With r²SCAN+U, we obtain for tavorite-type LiFeSO₄F a net magnetic moment of 0.0 μB per atom.

With r2SCAN, we obtain for Pt₇Ni₅ (Pm, monoclinic) a net magnetic moment of 0.6 μB per atom.

With r2SCAN, we obtain for Fe3RuIr4 (Pmma) a net magnetic moment of 0.0 μB per atom.

With r²SCAN+U, we obtain for TlNpF5 (Immm) a net magnetic moment of 0.0 μB per atom.

With r²SCAN+rVV10, we obtain for NpNaRbCl₅ (C2/c, monoclinic) a net magnetic moment of 0.5 μB per atom.

Calculations on Cu₂AgF₆ (P2₁/c, monoclinic) with r2SCAN yield a net magnetic moment of 0.0 μB per atom.

Calculations on Tl3Bi2PuS6 (C2/m) with r²SCAN+rVV10 yield a net magnetic moment of 0.0 μB per atom.

Calculations on Zn₂WTi₃ (P4/mmm, tetragonal) with r2SCAN yield a net magnetic moment of 0.0 μB per atom.

Calculations on VPd6Sn (P4/mmm) with r2SCAN yield a net magnetic moment of 0.0 μB per atom.

With r2SCAN, we obtain for Sc4CoRh2Pd (R-3m) a net magnetic moment of 0.1 μB per atom.

Calculations on IrCuBiO₆ (Pc, monoclinic) with r2SCAN yield a net magnetic moment of 0.0 μB per atom.

With r2SCAN, we obtain for Co₂FeSc (R-3m, rhombohedral) a net magnetic moment of 1.2 μB per atom.

With r2SCAN, we obtain for Pt₃Rh₂Ru (P2₁/m, monoclinic) a net magnetic moment of 0.0 μB per atom.

Calculations on Zn₃CoCa (Cmcm, orthorhombic) with r2SCAN yield a net magnetic moment of 0.0 μB per atom.

Calculations on Tutton salt K₂Cu(SO₄)₂·6H₂O with r2SCAN yield a net magnetic moment of 0.0 μB per atom.

With r2SCAN, we obtain for ZnRhCo₂Sc₄ (R-3m, rhombohedral) a net magnetic moment of 0.0 μB per atom.

Calculations on Co₂LaCa (Amm2, orthorhombic) with r2SCAN yield a net magnetic moment of 0.0 μB per atom.

Calculations on Li2FeSi4O10 (P-1) with r²SCAN+U yield a net magnetic moment of 0.2 μB per atom.

With r²SCAN+U, we obtain for CoSnS₂O₈ (P-1, triclinic) a net magnetic moment of 0.0 μB per atom.

Calculations on Zn₃Ba₄Ge (Pmm2, orthorhombic) with r2SCAN yield a net magnetic moment of 0.0 μB per atom.

With r2SCAN, we obtain for PuNp₂Ca₃N₆ (C2/m, monoclinic) a net magnetic moment of 0.8 μB per atom.

With r2SCAN, we obtain for Bi₂GdO₄F (P4/mmm, tetragonal) a net magnetic moment of 0.0 μB per atom.

With r2SCAN, we obtain for Cr₅W₄V (P4/mmm, tetragonal) a net magnetic moment of 0.1 μB per atom.

With r2SCAN, we obtain for Ni8RhSe8 (Fm-3m) a net magnetic moment of 0.1 μB per atom.

With r²SCAN+rVV10, we obtain for Eu(H2PO4)2 (P1) a net magnetic moment of 0.5 μB per atom.

With r2SCAN, we obtain for Ti5Co4Rh (P4/mmm) a net magnetic moment of 0.0 μB per atom.

Calculations on Pb2InPuBr8 (P2/m) with r²SCAN+rVV10 yield a net magnetic moment of 0.4 μB per atom.

With r2SCAN, we obtain for Ir₈Mn (I4/mmm, tetragonal) a net magnetic moment of 0.1 μB per atom.

Calculations on UAg₃I₂Cl₆ (C2/m, monoclinic) with r²SCAN+U yield a net magnetic moment of 0.1 μB per atom.

Calculations on Eu₂Sr₂Sb₂O (I4/mmm, tetragonal) with r²SCAN+rVV10 yield a net magnetic moment of 2.0 μB per atom.

With r2SCAN, we obtain for PuUNa₂N₄ (P2/m, monoclinic) a net magnetic moment of 0.5 μB per atom.

Calculations on NpCd₂CuO₆ (C2/m, monoclinic) with r²SCAN+U yield a net magnetic moment of 0.0 μB per atom.